Calculated properties

We ran r2SCAN+rVV10 on the etch step (*O)SiF3 + CF3(g) → *O• + SiF3(CF3)(g) (CF3• breaking the last Si-O back bond, from the Si side; once the site has reacted with 2 HF) on a-SiO2 with 4.1 F/nm² (at a site where one Si atom starts bonded to F at 1.56, F at 1.57, F at 1.57, O at 1.60 Å, 1.45 nm² cell) (remark: not checked against measurements; one patch of a glass that a learned potential made; one site of one small amorphous model; the surface is metastable, as it has a lower form) and found that its adsorption energy of the reactant in the initial state, negative when bound is -0.28 eV and its reaction energy from the separated reactants to the separated products, at the best site found is 2.85 eV. When the reaction N-Zr(C5H5)(NMe2)2* + N2H4 → N-Zr(C5H5)(NMe2)(NHNH2)* + HNMe2 (co-reactant's ligand exchange; following N-H* + ZrCp(NMe2)3 → N-Zr(C5H5)(NMe2)2* + HNMe2; the grafted Zr is bonded to one NH of the surface) on NH2/NH-terminated β-Si3N4(0001) (6.0 and 6.0 nm⁻², respectively) (1.50 nm² cell) is calculated with HSE06-D3(BJ)//r2SCAN+rVV10 (remark: not checked against measurements), the pre-reaction adsorption energy (negative = energetically favorable) is -0.50 eV, the ΔE from infinitely separated reactants to infinitely separated products is 0.04 eV, the reaction energy from separated reactants to separated products at the most favorable site found is -0.45 eV, the ΔE (separated reactants → adsorbed products, before desorption) is 0.00 eV and the ΔE_des (gaseous product) is 0.04 eV. We ran rev-vdW-DF2//r2SCAN+rVV10 on the reaction TiCl4 → TiCl3* + Cl* (dissociative adsorption) on pristine W(110) surface (1.13 nm² cell) (remark: not checked against measurements; a more strongly bound state lies off this path) and found that its ΔE_ads before reaction (negative if bound) is -3.18 eV. When the etch step XeF2(g) → F (on 1 Pt) + XeF (on 1 Pt) (XeF2 breaking its Xe-F bond) on pristine Pt(111) surface (1.07 nm² cell) is calculated with rev-vdW-DF2//r2SCAN+rVV10 (remark: not checked against measurements; its electronic state is in doubt), the adsorption energy of the reactant in the initial state, negative when bound is -0.34 eV and the ΔE from the separated reactants to the product is -1.11 eV. We ran HSE06-D3(BJ)//r2SCAN+rVV10 with a ωB97M-V cluster correction on the reaction Si-H* + Zr(NEtMe)4 → Si-NEtMe* + ZrH(NEtMe)3 (ligand's swap with surface hydrogen) on Si(100)-(2×1), with one H on each dimer atom (1.18 nm² cell) (remark: not checked against measurements) and found that its pre-reaction adsorption energy (negative = energetically favorable) is -0.97 eV, its ΔE from infinitely separated reactants to infinitely separated products is 0.32 eV, its ΔE (separated reactants → adsorbed products, before desorption) is -0.81 eV and its ΔE_des (gaseous product) is 1.14 eV. When the reaction SnH4(g) → SnH3* + H* (dissociative adsorption; SnH3 goes to the Ge rest atom and H to the Ge adatom) at an adatom and the nearest rest atom (bare Ge and bare Ge) on clean Ge(111)-2×2 with adatoms (1.66 nm² cell) is calculated with rev-vdW-DF2//r2SCAN+rVV10 (remark: not checked against measurements), the ΔE_ads before reaction (negative if bound) is -0.28 eV and the ΔE_rxn from the separated reactants to the product is -0.94 eV. We ran r2SCAN+rVV10 on the ligand transfer F* + Al(CH3)2(OCH3) → OCH3* + AlF(CH3)2, which hands OCH3 to a top Li atom (originally bonded to 5 F) on (100)-oriented LiF surface (1.18 nm² cell) (remark: not checked against measurements) and found that its adsorption energy of the reactant in the initial state, negative when bound is -1.57 eV, its ΔE_r from isolated reactants to desorbed products is 0.42 eV, its reaction energy before product desorption, relative to the separated reactants is -1.02 eV and its E_des(product) is 1.44 eV. We ran RPBE//r2SCAN+rVV10 on the ligand transfer F* + SOCl2 → Cl* + SOFCl, which hands Cl to a top Zr atom (originally bonded to 6 F) on beta-ZrF4 (-111) (1.80 nm² cell) (remark: not checked against measurements) and found that its adsorption energy of the reactant in the initial state, negative when bound is 0.48 eV, its ΔE_r from isolated reactants to desorbed products is 0.73 eV, its reaction energy before product desorption, relative to the separated reactants is 1.57 eV and its reaction energy from the separated reactants to the separated products, in the surface's lowest form found is 0.37 eV. We ran r2SCAN+rVV10 on the reaction O-H* + SiCl4 → O-SiCl3* + HCl (first ligand exchange) on hydroxylated HfO2(-111) of the monoclinic phase, with 2.3 terminal and 2.3 bridging OH groups and 2.3 H2O per nm² (1.31 nm² cell) (remark: not checked against measurements; includes a rearrangement of the surface; other bonds change too; that state lies past the path's highest saddle) and found that its pre-reaction adsorption energy (negative = energetically favorable) is -1.44 eV. When the etch step (*Ge)2(*SiH)Ge• + CH3F(g) → (*Ge)2(*SiH)GeF + CH3(g) (the dangling bond taking F from CH3F) on Si0.5Ge0.5(100)-(2×1), with one H on each dimer atom (1.22 nm² cell) is calculated with rev-vdW-DF2//r2SCAN+rVV10 (remark: not checked against measurements; one random arrangement of the alloy), the energy of adsorption before reaction (negative = favourable) is -0.22 eV, the relative energy of the separated products (separated reactants = 0) is 0.18 eV, the energy of the adsorbed products relative to the separated reactants is 0.05 eV and the E_des of the gaseous product is 0.13 eV. We ran ωB97M-V//r2SCAN+rVV10 on the ligand transfer F* + TiCl4 → Cl* + TiFCl3, which hands Cl to the added Al atom (originally bonded to 5 F; already with 2 Cl in place of as many F) on α-AlF3 (01-12) surface with one additional AlF3 unit on it (1.92 nm² cell) (remark: not checked against measurements) and found that its adsorption energy of the reactant in the initial state, negative when bound is -1.63 eV. We ran rev-vdW-DF2//r2SCAN+rVV10 on the etch step (*C)3Si• + SF6(g) → (*C)3SiF + SF5(g) (the dangling bond taking F from SF6) on H-covered 4H-SiC(0001) with one adatom bound to each topmost Si (0.98 nm² cell) (remark: not checked against measurements; on the hexagonally stacked one of this polytype's two terraces) and found that its energy of adsorption before reaction (negative = favourable) is -0.16 eV, its relative energy of the separated products (separated reactants = 0) is -2.39 eV, its energy of the adsorbed products relative to the separated reactants is -2.66 eV and its E_des of the gaseous product is 0.26 eV.